Calculated properties

formula, space group, case, method, result
Al6P2As3Sb, Cm, -, DFT (PBE), electron effective mass 0.18 m₀
LaSc2RuO6, R3, +2.25% shear strain between [0001] and [1-100], DFT (PBEsol), magnetic moment per atom 0.1 μB/atom